Calculated properties

one Br atom on free-standing graphene with a Stone-Wales defect by transition-state theory on HSE06-D3(BJ) on r2SCAN+rVV10 geometries (remark: not checked against measurements; bonds of the sheet break open; the atom probably desorbs more easily than it passes; rough, by a factor of ten or more; no tunnelling) -> log10 of the jump frequency in s⁻¹ from the landing site over the through-membrane barrier at 25 °C -115.8, log10 of the jump frequency in s⁻¹ from the landing site over the through-membrane barrier at 400 °C -45.1
one Ar atom on free-standing monolayer 1H-MoS2 with a vacancy of one Mo and three of its S neighbours (cut from the upper face) by transition-state theory on r2SCAN+rVV10 (remark: not checked against measurements; the defect has reconstructed, with an atom moved to another site; rough, by a factor of ten or more; no tunnelling) -> log10(k/s⁻¹) for crossing the permeation barrier, per pore, from the gas at 1 bar and 25 °C -62.5, log10(A/s⁻¹) for barrier crossing through the sheet, per pore, from the gas at 1 bar and 25 °C 5.8, log10(k/s⁻¹) for crossing the permeation barrier, per pore, from the gas at 1 bar and 400 °C -24.2, log10(A/s⁻¹) for barrier crossing through the sheet, per pore, from the gas at 1 bar and 400 °C 6.0
single O atom on a freestanding 1H-MoS2 monolayer with one S vacancy in the top surface by transition-state theory on r2SCAN+rVV10 (remark: not checked against measurements; bonds of the sheet break open; the guest pulls one of the sheet's atoms from its place; assumes that the spin changes freely; rough, by a factor of ten or more; no tunnelling) -> log₁₀ of the TST rate in s⁻¹ for crossing the sheet, starting where a guest arriving from above lands, 25 °C -94.8, log10 of the prefactor for crossing the barrier through the sheet in s⁻¹ (from where it lands from above, 25 °C) 13.0, log₁₀ of the TST rate in s⁻¹ for crossing the sheet, starting where a guest arriving from above lands, 400 °C -34.8, log10 of the prefactor for crossing the barrier through the sheet in s⁻¹ (from where it lands from above, 400 °C) 13.0
one Si atom on free-standing graphene with a single C vacancy whose 3 rim atoms are replaced by N by transition-state theory on RPBE-D3(0) on r2SCAN+rVV10 geometries (remark: not checked against measurements; only between two bound sites, not for getting free; leaving the opening costs more; rough, by a factor of ten or more; no tunnelling) -> log10 of the jump frequency in s⁻¹ from the landing site over the through-membrane barrier at 25 °C -51.5, log10 of the jump frequency in s⁻¹ from the landing site over the through-membrane barrier at 400 °C -15.8